Within rev-vdW-DF2, the reaction CH3CH* → CH2CH* + H* on Ir(211) (remark: not checked against measurements) is found to have a ΔEr (each adsorbed species calculated separately) of -0.56 eV.
The reaction HfCp2Cl2 → Hf(C5H5)2Cl* + Cl* (HfCp2Cl2 = dichlorobis(cyclopentadienyl)hafnium) on TiN (100), bare (slab cell with a surface area of 1.16 nm²) was studied in RPBE//r2SCAN+rVV10 (remark: not checked against measurements), where its reaction energy to the adsorbed products, relative to the separated reactants equals 1.00 eV.
the surface reaction AlH₃_ads → AlH₂_ads + H_ads on single-crystal Mo(110) was studied in optB88-vdW//rev-vdW-DF2 (remark: this method puts whole depositions too far uphill), where its ΔEr (each adsorbed species calculated separately) equals -0.21 eV.
the conversion of TaNI₂* + H* to TaNI* + HI* on the N termination of ε-TaN(10-11) was studied in rev-vdW-DF2 (remark: this method puts whole depositions too far uphill), where its ΔEr (each adsorbed species calculated separately) equals 2.37 eV.
Within RPBE//rev-vdW-DF2, the reaction CHC(O)O* → CC(O)O* + H* on Ru(10-15) (remark: not checked against measurements) is found to have a ΔEr (each adsorbed species calculated separately) of -0.79 eV.
The reaction [C2H3O2]* + Ru(tmm)(CO)3 → [C2H3O2]Ru(tmm)(CO)2* + CO (Ru(tmm)(CO)3 = tricarbonyl(trimethylenemethane)ruthenium) at a full inhibitor layer of acetic acid (bound by AcOH + OH* → C2H3O2* + H2O; 3.4 per nm²), less one molecule per cell, on amorphous SiO₂ with 4.1 OH/nm² (slab cell with a surface area of 1.45 nm²) was studied in optB88-vdW//r2SCAN+rVV10 (remark: not checked against measurements; one patch of a glass that a learned potential made; the slab has a lower form), where its reaction energy to the adsorbed products, relative to the separated reactants equals 0.55 eV and its ΔEr for non-interacting reactants going to non-interacting products equals 0.80 eV.
The reaction Hf(MeCp)2Me(OMe) → Hf(MeCp)2(OMe)* + Me* (Hf(MeCp)2Me(OMe) = methoxo(methyl)bis(methylcyclopentadienyl)hafnium) at a full inhibitor layer of 3-hexyne (bound by hexyne → C6H9* + ½ H2; 2.7 per nm²) on bare (111) face of copper (slab cell with a surface area of 1.48 nm²) was studied in rev-vdW-DF2//r2SCAN+rVV10 (remark: not checked against measurements; a product has no bond to the surface, and might desorb; the inhibitors move aside, over an unknown barrier), where its reaction energy to the adsorbed products, relative to the separated reactants equals 0.93 eV.
Within r2SCAN+rVV10//rev-vdW-DF2, the surface reaction RhCl(PF₃)(ads) → RhCl(ads) + PF₃(ads) on CN-covered Rh(111) (2.0 CN per nm²) (lateral cell area: 1.01 nm²) (remark: this method puts whole depositions too far uphill; the slab's lower magnetic state isn't used) is found to have a ΔEr (each adsorbed species calculated separately) of -0.37 eV.
The reaction Hf(NMe2)4 → Hf(NMe2)3* + NMe2* (Hf(NMe2)4 = tetrakis(dimethylamido)hafnium) at a full inhibitor layer of butyl(dimethylamino)dimethylsilane (bound by SiMe2(nBu)(NMe2) → SiC8H20N* + ½ H2; 2.0 per nm²) on bare W(110) (1.48 nm² cell) was studied in optB88-vdW//r2SCAN+rVV10 (remark: not checked against measurements; a product has no bond to the surface, and might desorb), where its reaction energy to the adsorbed products, relative to the separated reactants equals 0.61 eV.
Within r2SCAN+rVV10//rev-vdW-DF2, the reaction CNH2* → CNH* + H* on Si-terminated C49-TiSi2(021) (axes a < c < b) (remark: not checked against measurements) is found to have a ΔEr (each adsorbed species calculated separately) of -0.14 eV.
Within r2SCAN+rVV10, the reaction SiH2(g) + H* → SiH3* (insertion in a surface bond) at a surface Si atom on Si(001)-(2×1)-H surface with the in-plane lattice strained −1.5% from its unstrained value (lateral cell area of 2.29 nm²) (remark: not checked against measurements; a structure isn't fully relaxed) is found to have an energy of reaction, from isolated reactants to product of -2.98 eV.
Within RPBE//rev-vdW-DF2, CNH* → NH* + C* on Al/Rh-terminated RhAl(110) (remark: not checked against measurements) is found to have a ΔEr (each adsorbed species calculated separately) of 1.27 eV.
CH₂CC* → CH₂* + C2* on the Si-terminated (10-11) surface of hexagonal MoSi₂ was studied in rev-vdW-DF2 (remark: not checked against measurements), where its ΔEr (each adsorbed species calculated separately) equals 0.14 eV.
the surface reaction NH₂(ads) + O(ads) → NH(ads) + OH(ads) on Ni(111) was studied in r2SCAN+rVV10//rev-vdW-DF2 (remark: not checked against measurements), where its ΔEr (each adsorbed species calculated separately) equals -0.28 eV.
surface decomposition of SiH₂F₂* to SiH₂F* + F* on the Si termination of TaSi₂(10-12) was studied in RPBE//rev-vdW-DF2 (remark: not checked against measurements), where its ΔEr (each adsorbed species calculated separately) equals -0.01 eV.
Within r2SCAN+rVV10//rev-vdW-DF2, the reaction CHNH2* → CNH2* + H* on Si/Ti-terminated Ti5Si3(0001) (remark: not checked against measurements; run without spin, with rev-vdW-DF2's change with spin added; the program warned about an electronic state) is found to have a ΔEr (each adsorbed species calculated separately) of -0.96 eV.
Within rev-vdW-DF2//r2SCAN+rVV10, the reaction Cl* + H* → HCl(g) (recombinative desorption) at neighbouring atoms of two dimers in one row (Ge-Cl and Ge-H) on otherwise clean Si(001)-2×1, with its top two layers of Ge (lateral cell area of 2.36 nm²) (remark: not checked against measurements; a state with two lone dangling bonds may have a lower, spin-polarized form) is found to have a ΔE_rxn (separated products) of 1.41 eV, an energy change of reaction up to the adsorbed products of 1.05 eV and a desorption energy of the gas-phase product of 0.36 eV.